DFT results

- the aqueous cleavage of the Al-O bond of Al(OH)2(H2O)-OSi(OH)3 (a cluster model of a silicate of Al) by acid hydrolysis with H3O⁺, 3 further explicit waters, etchant at 1 mol/L, hydrolysis: LC-ωPBE-D3(BJ)/SMD//B3LYP-D4 (remark: this method missed its lab check; the change with temperature is unreliable; the metal has fewer neighbors than in many solids, so may react far more easily than its film; the metal may hold too few waters; ωB97M-V's barriers on metals are below measured ones; forms with a further bridge, which can be much lower, were left out) log10 of the reaction rate per bond in 1/s from the Eyring equation at 80 °C with 1 M etchant 7.4, log10 of the reaction rate per bond in 1/s from the Eyring equation at 160 °C with 1 M etchant 6.5
- the aqueous cleavage of the Si-O bond of Si(OSiH3)F2-OSiH3 (a cluster model of SiO2) by HF, 4 further explicit waters, etchant at 1 mol/L, associative path: LC-ωPBE-D3(BJ)/SMD//B3LYP-D4 (remark: this method missed its lab check; the change with temperature is unreliable) log10 of the reaction rate per bond in 1/s from the Eyring equation at 80 °C with 1 M etchant 4.0
- the aqueous oxidation of the Ge-Sn bond of GeH2(OH)-SnH3 (a cluster model of GeSn) by peracetic acid, 3 further explicit waters, etchant at 1 mol/L, one-step oxidation: PBE0-D3(BJ)/SMD//B3LYP-D4 (remark: this method missed its lab check; the change with temperature is unreliable; B3LYP-D4 and ωB97M-V disagree, so the saddle may be misplaced) log10 of the reaction rate per bond in 1/s from the Eyring equation at 80 °C with 1 M etchant -3.7
- aqueous oxidation of the Si-C bond of Si(OH)3-CH2SiH3 (a cluster model of SiC or SiCO) by peracetic acid, explicit solvation by 3 extra waters, 1 molar etchant, oxidation in more than one elementary step: PBE0-D3(BJ)/SMD//B3LYP-D4 (remark: this method missed its lab check; the change with temperature is unreliable) log10 of the reaction rate per bond in 1/s from the Eyring equation at 80 °C with 1 M etchant -8.6
- aqueous cleavage of the Si-Si bond of Si(OSiH3)(SiH3)(OH)-SiH3 (a cluster model of silicon with oxygen) by HF2⁻, associative attack at 1 molar etchant, with 3 more water molecules included explicitly: r²SCAN-D4/SMD//B3LYP-D4 (remark: this method missed its lab check; the change with temperature is unreliable) log10 of the reaction rate per bond in 1/s from the Eyring equation at 80 °C with 1 M etchant 4.2
- aqueous Si-Ge scission with OH⁻ as the etching species (SiH₂(OH)-GeH₃ cluster for SiGe), associative attack at 1 molar etchant, with 3 more water molecules included explicitly: DLPNO-CCSD(T)/CBS//B3LYP-D4 plus ωB97M-V/SMD solvation (remark: this method missed its lab check; the change with temperature is unreliable; ωB97M-V's barriers for Ge and SiGe are far above those from measured etch rates) log10 of the reaction rate per bond in 1/s from the Eyring equation at 80 °C with 1 M etchant 2.3
- splitting of the silicon model compound Si(SiH₃)₂(OH)-SiH₃ at the Si-Si bond by the H₂F₃⁻ anion in water, associative attack at 1 molar etchant, with 3 more water molecules included explicitly: LC-ωPBE-D3(BJ)/SMD//B3LYP-D4 (remark: this method missed its lab check; the change with temperature is unreliable) log10 of the reaction rate per bond in 1/s from the Eyring equation at 80 °C with 1 M etchant -3.3
- NH₃-promoted aqueous-phase hydrolysis of the Si-Ge linkage in the SiH₂(GeH₃)-GeH₃ cluster representing SiGe, direct mechanism with no adduct intermediate, 3 additional explicit waters, etchant concentration 1 mol/L: ωB97M-V/C-PCM//B3LYP-D4 (remark: this method missed its lab check; the change with temperature is unreliable; ωB97M-V's barriers for Ge and SiGe are far above those from measured etch rates) log10 of the reaction rate per bond in 1/s from the Eyring equation at 80 °C with 1 M etchant 0.0